Crystal  Symmetry  System  Functional  Isomer shift of ⁵⁷Fe [mm/s]
trigonal Ru₂Fe₇Si₉  P3̄m1  element: Fe  r²SCAN, calibrated  0.24